Calculated properties

According to SevenNet-l3i5 (machine-learned potential), GaB2As3 (P3m1, no. 156) (cell parameters taken from AlB2As3) has a bulk modulus of 76 GPa.